Calculated properties

Q: What does HSE06 on r2SCAN geometries give for an O atom (bonded to 4 Zn; 3.08 Å from the defect) at an O vacancy (charge 0; the missing O was bonded to 4 Zn; nearest metals Zn at 1.7 Å, Zn at 1.8 Å, Zn at 1.9 Å, Zn at 2.1 Å and Zn at 3.2 Å) in amorphous In-Zn oxide (In:Zn = 1:5) (remark: such values missed their lab check; a learned potential made the glass; it may ionize in a larger cell)?
A: The ¹⁷O quadrupole coupling C_Q (eQV_zz/h) is 3.24 MHz.

Q: What does r2SCAN give for an O atom (bonded to 1 In and 2 Ga; 3.60 Å from the defect) at interstitial H (charge -1; as H on metal; nearest metals Ga at 1.7 Å, In at 1.9 Å, Ga at 3.0 Å, Ga at 3.3 Å and In at 3.3 Å) in amorphous In-Ga oxide (In:Ga = 1:2) (remark: such values missed their lab check; a learned potential made the glass; usually not the lowest form at this charge)?
A: The ¹⁷O quadrupole coupling C_Q (eQV_zz/h) is 4.48 MHz and the η_Q is 0.60.

Task: estimate the r2SCAN with semicore states result for an O atom (bonded to 1 Ga and 2 Zn at 1.81 to 1.92 Å) in amorphous oxide of Ga and Zn in the atomic ratio 1:5 (melt-quench model no. 4, without defects) (remark: such values missed their lab check; a learned potential made the glass).
Answer: ¹⁷O quadrupole coupling C_Q (eQV_zz/h) -4.41 MHz

Task: estimate the LAK on r2SCAN geometries result for an O atom (bonded to 1 In and 2 Zn; 3.35 Å from the defect) at an O vacancy (charge 0; the missing O was bonded to 3 In; nearest metals In at 1.9 Å, In at 2.0 Å, In at 2.6 Å, Ga at 2.7 Å and Ga at 3.2 Å) in amorphous InGaZnO_x (In/Ga/Zn molar ratio 2/1/3) (remark: such values missed their lab check; a learned potential made the glass).
Answer: ¹⁷O quadrupole coupling C_Q (eQV_zz/h) 3.64 MHz

Task: estimate the HSE06 on r2SCAN geometries result for an O atom (bonded to 4 In; 3.29 Å from the defect) at an O vacancy holding one H (charge +1; as H on metal; the missing O was bonded to 4 In; nearest metals In at 2.2 Å, In at 2.3 Å, In at 2.3 Å, In at 2.4 Å and In at 3.6 Å) in amorphous oxide of In and Ga in the atomic ratio 3:1 (remark: such values missed their lab check; a learned potential made the glass).
Answer: ¹⁷O quadrupole coupling C_Q (eQV_zz/h) -2.83 MHz

Q: What does LAK on r2SCAN geometries give for an O atom (bonded to 2 In and 2 Zn; 2.64 Å from the defect) at an O vacancy with one H 3.6 Å away (charge -1; as H on metal; the missing O was bonded to 1 In and 3 Zn; the metals nearest to the vacant site are In at 2.0 Å, Zn at 2.1 Å, In at 2.4 Å, In at 2.6 Å and Zn at 3.1 Å) in amorphous oxide of In and Zn in the atomic ratio 1:1 (remark: such values missed their lab check; a learned potential made the glass; it may ionize in a larger cell; metals trap two of the electrons, and in HSE06 such forms are almost never as stable as charge +1)?
A: The ¹⁷O quadrupole coupling C_Q (eQV_zz/h) is -1.26 MHz.

Q: What does r2SCAN give for an O atom (bonded to 2 Ga and 1 Zn; 3.75 Å from the defect) at interstitial H (charge -1; as a hydroxyl; nearest metals Ga at 2.4 Å, Zn at 2.4 Å, Ga at 2.5 Å, Ga at 2.5 Å and In at 2.8 Å) in amorphous InGaZnO_x (In/Ga/Zn molar ratio 1/4/1) (remark: such values missed their lab check; a learned potential made the glass; metals trap two of the electrons, and in HSE06 such forms are almost never as stable as charge +1)?
A: The ¹⁷O quadrupole coupling C_Q (eQV_zz/h) is 5.10 MHz and the η_Q is 0.88.

Task: estimate the r2SCAN result for an O atom (bonded to 1 In and 2 Ga; 3.48 Å from the defect) at an O vacancy (charge +2; the missing O was bonded to 3 Ga; nearest metals Ga at 1.7 Å, Ga at 2.1 Å, Ga at 2.2 Å, Ga at 2.5 Å and Ga at 3.3 Å) in amorphous In-Ga oxide (In:Ga = 1:5) (remark: such values missed their lab check; a learned potential made the glass).
Answer: ¹⁷O quadrupole coupling C_Q (eQV_zz/h) 5.34 MHz and η_Q 0.12

Task: estimate the r2SCAN result for an O atom (bonded to 2 Ga and 1 Zn; 2.75 Å from the defect) at an O vacancy (charge 0; the missing O was bonded to 1 In, 1 Ga and 2 Zn; nearest metals In at 1.6 Å, Ga at 1.9 Å, Zn at 2.1 Å, Zn at 2.1 Å and Zn at 3.5 Å) in amorphous In-Ga-Zn oxide (In:Ga:Zn = 1:3:6) (remark: such values missed their lab check; a learned potential made the glass).
Answer: ¹⁷O quadrupole coupling C_Q (eQV_zz/h) 5.03 MHz and η_Q 0.26

Task: estimate the HSE06 on r2SCAN geometries result for an O atom (bonded to 2 Ga and 1 Zn; 2.20 Å from the defect) at interstitial H (charge -1; as a hydroxyl; nearest metals Ga at 2.5 Å, Ga at 2.5 Å, Ga at 2.6 Å, Ga at 3.0 Å and Ga at 3.1 Å) in amorphous oxide of Ga and Zn in the atomic ratio 2:1 (remark: such values missed their lab check; a learned potential made the glass; metals trap two of the electrons; includes a lasting rearrangement of the glass).
Answer: ¹⁷O quadrupole coupling C_Q (eQV_zz/h) 5.61 MHz

Q: What does HSE06 on r2SCAN geometries give for an O atom (bonded to 2 In and 1 Ga; 3.67 Å from the defect) at an O vacancy (charge 0; the missing O was bonded to 2 In and 1 Ga; nearest metals In at 1.5 Å, In at 1.8 Å, Ga at 2.2 Å, In at 3.6 Å and Ga at 3.7 Å) in amorphous In-Ga-Zn oxide (In:Ga:Zn = 3:2:1) (remark: such values missed their lab check; a learned potential made the glass; the structure isn't a minimum in HSE06; the sign means little, as η is near 1)?
A: The ¹⁷O quadrupole coupling C_Q (eQV_zz/h) is -3.38 MHz.

Q: What does LAK on r2SCAN geometries give for an O atom (bonded to 3 Ga at 1.83 to 2.03 Å) in amorphous InGaZnO_x (In/Ga/Zn molar ratio 1/2/1) (melt-quench model no. 8, without defects) (remark: such values missed their lab check; a learned potential made the glass)?
A: The ¹⁷O quadrupole coupling C_Q (eQV_zz/h) is 5.50 MHz.

Q: What does HSE06 on r2SCAN geometries give for an O atom (bonded to 1 Ga and 3 Zn; 3.38 Å from the defect) at an O vacancy (charge +2; the missing O was bonded to 4 Zn; nearest metals Zn at 1.9 Å, Zn at 2.1 Å, Zn at 2.4 Å, Zn at 3.0 Å and Zn at 3.3 Å) in amorphous oxide of Ga and Zn in the atomic ratio 1:2 (remark: such values missed their lab check; a learned potential made the glass)?
A: The ¹⁷O quadrupole coupling C_Q (eQV_zz/h) is -1.58 MHz.

Task: estimate the HSE06 on r2SCAN geometries result for an O atom (bonded to 2 In and 1 Zn; 2.85 Å from the defect) at an O vacancy with one H 2.2 Å away (charge -1; as H on metal; the missing O was bonded to 2 In and 1 Zn; the metals nearest to the vacant site are Zn at 1.7 Å, In at 2.0 Å, In at 2.4 Å, Zn at 2.9 Å and Ga at 3.5 Å) in amorphous InGaZnO_x (In/Ga/Zn molar ratio 2/1/2) (remark: such values missed their lab check; a learned potential made the glass; metals trap two of the electrons, and in HSE06 such forms are almost never as stable as charge +1).
Answer: ¹⁷O quadrupole coupling C_Q (eQV_zz/h) 5.31 MHz

Q: What does LAK on r2SCAN geometries give for an O atom (bonded to 4 In; 3.93 Å from the defect) at an O vacancy with one H 2.8 Å away (charge -1; as H on metal; the missing O was bonded to 3 In; the metals nearest to the vacant site are In at 1.6 Å, In at 1.8 Å, In at 2.3 Å, In at 3.2 Å and Ga at 3.6 Å) in amorphous InGaZnO_x (In/Ga/Zn molar ratio 3/1/1) (remark: such values missed their lab check; a learned potential made the glass; it may ionize in a larger cell; metals trap two of the electrons, and in HSE06 such forms are almost never as stable as charge +1)?
A: The ¹⁷O quadrupole coupling C_Q (eQV_zz/h) is 2.61 MHz.

Q: What does r2SCAN give for an O atom (bonded to 1 Ga and 2 Zn; 2.90 Å from the defect) at an O vacancy holding two H (charge 0; as two H on metals; the missing O was bonded to 1 Ga and 2 Zn; nearest metals Ga at 1.9 Å, Zn at 1.9 Å, Zn at 2.1 Å, Zn at 3.1 Å and Ga at 3.3 Å) in amorphous InGaZnO_x (In/Ga/Zn molar ratio 1/1/2) (remark: such values missed their lab check; a learned potential made the glass)?
A: The ¹⁷O quadrupole coupling C_Q (eQV_zz/h) is 4.26 MHz and the η_Q is 0.43.